First-principles data

We ran optB88-vdW//rev-vdW-DF2 on the reaction CH3CHCHC* → CH2CHCHC* + H* on Pt(111) (remark: not checked against measurements) and found that its reaction energy with each species adsorbed separately is 0.06 eV.